Calculated properties

Q: What does r2SCAN ΔSCF on HSE06 geometries give for an O atom (bonded to 1 H at 0.99 Å, 1 Zn at 2.01 Å and 1 In at 2.10 Å; bonded to the added H; 5.0 Å into the amorphous InGaZn4O7 from the interface) at Hf on Zn's site with added H (charge +3; 3.5 Å into the amorphous InGaZn4O7 from the interface) in a stack of amorphous HfO₂ film on amorphous InGaZn₄O₇ (remark: atoms' shifts narrowly missed their lab check; one small model of the interface; includes a wider rearrangement of the stack)?
A: The ΔBE (O 1s, same atom, with defect minus without) is 1.49 eV.

Q: What does HSE06 on r2SCAN+rVV10 geometries give for V,N-codoped t-ZrO₂ (P42/nmc) with 6.25% V on the cation sublattice and 3.12% N on the anion sublattice (stress-free, one quasi-random Zr30V2O62N2 cell) (remark: not checked against measurements)?
A: The ΔE_HOMO relative to the polar Pca2_1 phase, aligned at the anions is -0.03 eV and the conduction band minimum relative to that of the polar Pca21 phase (aligned at the anions) is 0.29 eV.

Q: What does r2SCAN with HSE06 band edges give for Er_La in rhombohedral lanthanum aluminum oxide (space group R3̄c) (with the pure elements as reservoirs) (remark: the guest's 4f shell is frozen; not checked against measurements)?
A: The formation energy ΔE_f with the Fermi level at the center of the bandgap is 0.50 eV and the preferred defect charge q with the electron chemical potential at mid-gap is 0.00 e.

Task: estimate the r2SCAN meta-GGA result for C on Al's site next to interstitial H in alpha-Al2O3 (space group R-3c) (in its lowest form at each charge) (remark: depends on the cell's size; not checked against measurements).
Answer: charge-state transition level (2+/0) referenced to the VBM 2.52 eV, dε(+2/0)/dP, referenced to the VBM -17 meV/GPa and pressure coefficient of E_C − ε(+2/0) 67 meV/GPa

Q: What does r2SCAN meta-GGA give for Si_Al at the Al core of the 30° Shockley partial dislocation in cubic aluminum antimonide (AlSb) (space group F4̄3m) (Burgers vector 1/6⟨112⟩, line along ⟨110⟩, glide plane (111), core structure: glide set, with its core atoms paired along the line, one defect per 17.5 Å of line)?
A: The d_NN(Si) at the dislocation core, q = +1 is 2.58 Å, the net atomic charge of Si at the dislocation core from Löwdin population analysis, charge state +1 is -0.03 e, the distance from the dislocation core center to the most stable site, q = +1 is 0.6 Å and the excess Voronoi volume of its most stable site in the clean dislocation core, for charge state +1 is -2.9 %.

Task: estimate the r2SCAN molecular dynamics result for one impact of a neutral 25 eV Ar atom on Si(100)-(2×1)-H (one per dimer atom) with 6.8 Cl per nm² in place of H (incident along the normal, on a line that passes 1.95 Å from Cl 1.9 Å above the top and 1.23 Å from Si 2.5 Å below the top, slab at 0 K, depths below the host's highest atom, negative above it) (remark: one trajectory, not a mean).
Answer: kinetic energy of the target slab 670.3 fs into the simulation 4.88 eV

Task: estimate the r2SCAN meta-GGA result for the La_Hf-C_O complex in monoclinic hafnium dioxide (space group P2₁/c) (charge -1, at a 4-fold site of O, C1 symmetry, local vibrational mode: the only one, an asymmetric Hf-C-Hf stretch).
Answer: proportion of the vibrational mode's kinetic energy localised on the carbon of the defect 0.84

Q: What does HSE06 hybrid DFT give for Fe on Hf's site in HfSiO4 (space group I41/amd) (net spin 7 μB at charge +1 and 6 μB at charge 0, in a metastable form at charge 0)?
A: The mass-weighted atomic displacement between the relaxed +1 and 0 charge states is 4.04 amu^½ Å and the maximum displacement of any atom between the q = +1 and q = 0 geometries is 0.41 Å.

Task: estimate the r2SCAN meta-GGA result for Ge diffusion along the Σ5 (210)[001] symmetric tilt grain boundary in fcc Rh (remark: this method missed its lab check).
Answer: segregation energy referenced to the solute's lowest-energy site in bulk Rh (negative values favor segregation) -0.84 eV

Q: What does r2SCAN on HSE06 geometries give for the Mg_Si-Ga_Si complex in quartz (silicon dioxide) (space group P3₂21) (charge 0, spin 1/2, about C1 symmetry, nucleus: O with 1 O at 1.33 Å and 1 Mg at 2.13 Å, part of the defect and with the most spin) (remark: in a test radical the isotropic part was over 25% off the all-electron value)?
A: The a_iso(¹⁷O) is -86.1 MHz and the anisotropic ¹⁷O hyperfine coupling constant b (A∥ = a + 2b) is -112 MHz.

Task: estimate the DD-PBE0 result for H interstitial in an amorphous In-Sc mixed oxide (In:Sc = 5:1 by moles of metal) (mean over sites) (remark: a learned potential made the glass; not checked against measurements; leaves out levels buried in the valence band, so may be too shallow; some of its traps are shallow in r2SCAN, and may ionise in a larger cell).
Answer: occupied Kohn–Sham defect level relative to the CBM, q = -1, hydroxyl beside two trapped electrons -1.48 eV

Task: estimate the r2SCAN meta-GGA result for an O atom (bonded to 2 In and 1 Ga; to 3 In and 1 Ga without the defect; 3.41 Å from the defect) at an O vacancy holding one H (charge -1; as H on metal; the missing O was bonded to 4 In; nearest metals In at 2.2 Å, In at 2.3 Å, In at 2.5 Å, In at 2.6 Å and Ga at 3.5 Å) in amorphous In-Ga-Zn oxide (In:Ga:Zn = 3:1:1) (remark: such values missed their lab check; a learned potential made the glass; it may ionize in a larger cell; metals trap two of the electrons, and in HSE06 such forms are almost never as stable as charge +1).
Answer: C_Q (e²qQ/h) of ¹⁷O 3.26 MHz and EFG tensor asymmetry 0.62

Task: estimate the r2SCAN meta-GGA result for O substituting for N at the Σ7 (21-30) twin boundary in WC-type TaN (most stable site, one solute atom per 0.90 nm²).
Answer: closest O-Ta separation at the solute atom 2.13 Å, closest O-N separation at the solute atom 2.56 Å, net atomic charge of the O solute (Bader) -1.32 e and Voronoi volume of the O solute 10.5 Å³

Q: What does r2SCAN meta-GGA give for a Si dangling bond (backed by three Si, a centre of the Pb family) with added F near the interface of Si(110) with a SiO₂ interlayer beneath HfO₂ (0.9 Å into the Si from interface 1, the upper (110) face of Si against SiO2) (remark: one site in one model; shallow levels aren't counted; a lower structure may be missing)?
A: The stable charge state throughout the Si band gap is 0.00 e.

Q: What does r2SCAN+rVV10 give for the reaction As-As + H2 → As-H + H-As of one molecule with one As-As bond in amorphous As₂Se₃ network (at one 2.54 Å bond picked as typical, with the attacked As bonded to 2 Se and 1 As, and the leaving As to 2 Se and 1 As at angles of 86° and 96° to the bond) (remark: this method missed its lab check on reaction energies; a learned potential made the glass)?
A: The reaction energy relative to the gas-phase molecule and the pristine glass (negative = exothermic) is 0.39 eV.

Task: estimate the DFT (PBEsol) result for the non-close-packed step running along [112̄] on the (111) surface of cubic cobalt (Co) (space group Fm3̄m) (unreconstructed, one layer high, from the vicinal (243) surface with terraces 7.3 Å wide, for the Co atom with 11 neighbours within 2.94 Å).
Answer: outward displacement from the bulk position normal to the vicinal surface 0.05 Å, mean signed deviation of bond lengths from their bulk values -0.3 %, ε_d − E_F (occupied states only) -2.26 eV and atomic magnetic moment 1.65 μ_B

Task: estimate the r2SCAN meta-GGA result for BaF2 (space group Fm-3m) (fluorite-type structure, in shear on (111) along [11-2], other stresses relaxed) (remark: past the first instability in r2SCAN).
Answer: strain along the plane normal under 28% shear 1.3 %, strain along the plane normal under 31.5% shear 2.1 % and strain along the plane normal under 35% shear 3.9 %

Q: What does RPBE give for cubic platinum dialuminide (PtAl₂) (space group Fm3̄m) (fluorite-type structure, under a constant hydrostatic pressure of 8 GPa, in shear on (001) along [110], other stresses relaxed, stress and strain counted from the hydrostatic state) (remark: not checked against measurements; in r2SCAN an instability sets in before the peak)?
A: The ideal shear strength (ISS) taken as the first peak in true stress is 5.86 GPa and the engineering shear strain γ at the ideal shear strength is 24.5 %.

Task: estimate the RPBE//rev-vdW-DF2 result for Ir(acac)3(ads) → Ir(CH₃C(O)CC(CH₃)O)(acac)2(ads) + H(ads) on C₂H₅-precovered Ir(111) (3.1 C₂H₅/nm²) (1.61 nm² cell, acac: acetylacetonate) (remark: the barrier may be too high, as the path starts above the reactants' lowest state; any barrier to entering the layer is left out).
Answer: apparent activation energy relative to the gas-phase reactant 4.44 eV

Task: estimate the RPBE//rev-vdW-DF2 result for the reaction Cu(CH3CH(CH2)CH3)* → Cu* + CH3CH(CH2)CH3* on Al/Cu-terminated θ-CuAl2(101) (remark: this method puts whole depositions too far uphill; a bond is so stretched that an adsorbate may be little more than its pieces).
Answer: ΔE_rxn (species adsorbed separately) -0.43 eV

Q: What does HSE06//r2SCAN+rVV10 give for fluorinated anatase TiO2(001), with 4.7 terminal F per nm², after adsorbing 1.6 HF per nm² (1.28 nm² cell) (remark: a rebuilt layer, which a real surface needn't reach)?
A: The vacuum potential energy step change from the unmodified surface, relative to the deep-slab potential is -0.55 eV.

Task: estimate the B2GP-PLYP-D3(BJ)//ωB97X-D3(BJ) result for the gas-phase ion-pair formation e⁻ + NbF4(NHtBu) → NbF4⁻ + NHtBu⁺ (rearranged) + e⁻ (remark: not checked against measurements).
Answer: reaction threshold energy from thermochemistry at 0 K 6.81 eV

Task: estimate the PBEsol ΔSCF on r2SCAN geometries result for S_Zn in zincblende zinc(II) sulfide (space group F4̄3m) (charge +2, atom: S with 3 S at 1.99 to 2.45 Å, part of the defect) (remark: such values missed their lab check, which had only other elements).
Answer: S 2p binding energy shift with respect to the pristine bulk 2.00 eV

Q: What does r2SCAN+rVV10 on r2SCAN geometries give for Mo interstitial in a-Ge₂As₃Se₅ (Fermi level at mid-gap) (remark: not checked against measurements; a learned potential made the glass; no lower charge was tried; the guest binds to a flaw of the glass in some cells)?
A: The energetically favoured charge state is 0.00 e.

Q: What does PBEsol ΔSCF on r2SCAN+rVV10 geometries give for an O atom (bonded to S, and to Mo of the surface) of intact adsorbed MeSO3H on Mo(110)-(2×1) with 0.5 ML of O in threefold hollow sites (coverage 0.89 per nm²) (remark: not checked against measurements; at best metastable, as a reacted form is lower)?
A: The core-level O 1s binding-energy shift (relative to O bonded to S in gaseous MeSO3H, 1.43 Å from its heavy neighbour, after adding the adsorbate-free surface's work function) is -1.14 eV.

Task: estimate the DFT (PBEsol) result for an isolated Mn adatom on Au(111) under 1.5% biaxial compressive strain (remark: the same calculation in r2SCAN+rVV10 missed its lab check on metal adatoms).
Answer: ΔE_ads from the free atom (negative = exothermic) -2.945 eV

Q: What does r2SCAN+rVV10 give for the reaction O(surface) + F2(g) → 2 F(surface) + 1/2 O2(g) on fluorinated m-ZrO₂ (001) surface, bridging F density 7.5 nm⁻², following replacement of 1.9 O nm⁻² at 2 F per O (1.07 nm² cell) (remark: not checked against measurements; a rebuilt layer, which a real surface needn't reach)?
A: The ΔE_r averaged over coverage from 0 to this value is -4.96 eV.

Q: What does r2SCAN meta-GGA give for Auᵢ in monoclinic ordered In₀.₁₂₅Al₀.₈₇₅N (space group Cm) (an ordered alloy)?
A: The QTAIM charge of the Au atom with the defect in the +1 charge state is -0.26 e.

Q: What does r2SCAN+rVV10 give for iron cluster (n = 4) on a bare GaN(101̄0) substrate (lowest form found, unreacted with the surface) (remark: this method missed its lab check; rests on an intact structure that is metastable against reacting with the surface; the flat form isn't level)?
A: The energy per metal atom referenced to the bulk phase of the metal is 1.43 eV, the E_bind per atom, free-atom reference (positive = stable) is 3.46 eV and the E_frag (2 + 2 atoms, fragments adsorbed) is 1.15 eV.

Task: estimate the ωB97X-D3(BJ) result for gaseous MoCl2(NCMe)2⁻ (doublet, rearranged, anion of: bis(acetonitrile)dichloromolybdenum).
Answer: shortest molybdenum–chlorine distance 2.383 Å and shortest molybdenum–nitrogen distance 2.074 Å

Task: estimate the ωB97M-V//ωB97X-D3(BJ) result for the gas-phase dissociation SeCl(NHtBu)⁻ (in loosely held pieces) → Se(NHtBu)⁻ + Cl (remark: not checked against measurements).
Answer: dissociation energy at 0 K 3.03 eV

Task: estimate the RPBE//rev-vdW-DF2 result for the reaction SiH3Cl* → SiH2Cl* + H* on Ni-terminated δ-Ni2Si(100) (axes b < a < c) precovered with 13.4 Si per nm² (1.05 nm² cell) (remark: the surface itself rearranges; it binds differently on the clean surface).
Answer: change in transition-state energy from the clean surface, with both energies relative to the gas 1.86 eV